Calculated properties

SrBiO$_{2}$Br (P2$_{1}$/m, #11), (110) surface plane, 10.8 Å film by LDA → calculated minimum direct band gap 3.211 eV
Ba2PbRuO6 (I4/m), neutral O vacancy (6-fold site), 30-atom cell by PBEsol+DMFT → highest long-lived on-site d-electron moment in the paramagnetic (PM) phase 2.481 μ_B, largest unscreened (instantaneous) d-shell local moment 2.784 μ_B
Pd4Ni2Ge2Si (Amm2), (010) surface, 21.7 Å film by N12 → electron work function 4.27 eV
In4As3Sb (I-42m), Sn substituting for As (site 2 of 2), 1 in 12 by N12 (remark: doubtful) → net magnetic moment of the simulation cell (spin only) 0.161 μ_B, maximum local spin moment 0.028 μ_B
Ga$_{8}$BiSe$_{7}$ (P$\bar{3}$m1, #164), middle pair by LDA (remark: doubtful) → calculated largest eigenvalue gap in the neighborhood of the Fermi level 0.645 eV
zinc blende ZnPo, neutral Zn interstitial, 32-atom cell by r2SCAN → largest displacement of a host atom 0.087 Å
In$_{2}$PSb (P2$_{1}$/m, #11), (010) surface plane, 11.0 Å film by PET-OMAD-S (machine-learned potential) → E$_{surf}$ 0.42 J m⁻²
Zr3TeSe2 (R32) by PBEsol → cell volume per atom 20.8 Å3/atom
HfPtSi (P2$_{1}$/m, #11), (010) surface plane, 3.9 Å film by HSE06 (remark: doubtful: it includes the strain energy of another functional's geometry) → E$_{surf}$ 2.30 J m⁻²
Ba$_{3}$Pt$_{7}$Ga$_{2}$ (C2/m, #12), (100) surface plane, 4.6 Å film by MACE-MPA-0 (machine-learned potential) → E$_{surf}$ 0.85 J m⁻²
Ni3C (R-3c), Pd substituting for Ni, 1 in 24 by HSE06 → ΔE$_{sub}$ 0.25 eV
TiTa$_{2}$Sb (P4$_{2}$/mmc, #131), Hf substituting for Ti, 1 in 8 by HSE06 (remark: doubtful: it includes the strain energy of another functional's geometry) → ΔE$_{sub}$ 0.20 eV
Ni$_{3}$Au (I4/mmm, #139), Li substituting for Ni (site 1 of 2), 16.7% Li by PBEsol → lattice parameter a 3.597 Å, cell parameter along the c axis 7.470 Å, average bond length at the dopant site (12 nearest neighbors) 2.585 Å, relative variation of the volume per atom 0.129 %
MgZnS$_{2}$ (Pnma, #62), (010) surface plane, 9.1 Å film by r2SCAN → ionisation energy 6.08 eV
Zr$_{2}$RhAu$_{6}$ (C2/m, #12) by PET-OMat-S (machine-learned potential) → formation energy -0.48 eV per atom
Ni$_{2}$AuZn (I$\bar{4}$m2, #119), (100) surface plane, 7.5 Å film by BLYP → density of states N(E) averaged over approximately E$_{F}$ ± 0.2 eV 1.179 states/eV per atom
Mg$_{2}$SeI$_{2}$ (R$\bar{3}$m, #166), atomically thin sheet, 3 layers by r²SCAN+D3(BJ) → calculated minimum direct band gap 3.694 eV
IrNi$_{3}$CuAl$_{5}$ (P4mm, #99), (110) surface plane, 4.1 Å film by HISS → calculated bandgap 0.00 eV
Ta$_{2}$NbC$_{3}$ (Cmcm, #63) by LDA → density of states N(E) averaged over approximately E$_{F}$ ± 0.4 eV 0.319 states/eV per atom
Hf$_{4}$ZnAlN$_{2}$ (P$\bar{6}$m2, #187), (11$\bar{2}$0) surface plane, 6.4 Å film by PET-OMat-S (machine-learned potential) → E$_{surf}$ 1.75 J m⁻²
Fe$_{4}$CoPt$_{3}$ (C2/m, #12), Pd substituting for Pt (next to 4 Co and 8 Fe), 1 in 12 by MACE-MPA-0 (machine-learned potential) → ΔE$_{sub}$ 0.58 eV
alpha-OsP$_{4}$, (010) surface plane, 9.3 Å film by MVS → calculated bandgap 0.74 eV [expt.: bulk OsP4 (r, CdP4 type, P21/c): band gap = 0.4 eV (powder, 300 to 500 K, thermal gap, twice the resistivity activation energy, resistivity vs temperature)]
YZnPS, atomically thin sheet by r²SCAN+D3(BJ)-ATM → ionisation energy 6.48 eV
YIn$_{3}$Te$_{4}$ (R$\bar{3}$m, #166), neutral In vacancy (site 1 of 2), 32-atom cell by HSE06 → density of states N(E) averaged over approximately E$_{F}$ ± 0.4 eV 0.244 states/eV per atom
Cu$_{2}$MoCl$_{6}$, atomically thin sheet by HISS → conduction band minimum below the vacuum level 5.99 eV
Co3PtPd (R3m) by EAM (force field) → B$_{0}$ 195 GPa
AgCu$_{2}$SbSe$_{4}$ (I$\bar{4}$2m, #121), neutral Sb-on-Se antisite, 32-atom cell by LDA → density of states N(E) averaged over approximately E$_{F}$ ± 0.4 eV 0.355 states/eV per atom
Sr2MgRhO6 (I4/m) by r2SCAN (remark: not the ground state) → density of states N(E) averaged over approximately E$_{F}$ ± 0.4 eV 0.283 states/eV per atom, spin polarisation near the Fermi level -32.42 %, maximum local spin moment 1.344 μ_B
Ga$_{3}$AlP$_{3}$As (Pmm2, #25), Se substituting for P (site 3 of 6), 1 in 12 by r2SCAN → lattice parameter a 3.911 Å, unit-cell parameter b 3.906 Å, cell parameter along the c axis 22.08 Å, average bond length at the dopant site (4 nearest neighbors) 2.545 Å, relative variation of the volume per atom 0.872 %
KAgCdS$_{2}$ (P2/c, #13), neutral Cd interstitial, 30-atom cell, from the pure elements by PET-OMat-S (machine-learned potential) → ΔE$_{f}$ 1.44 eV
Mg$_{3}$NiO$_{4}$ (Cmmm, #65) by MACE-MPA-0 (machine-learned potential) → B$_{0}$ 159 GPa
RhCo4Ga5 (P4/mmm) by HISS → magnetic moment 0.44 μ_B/atom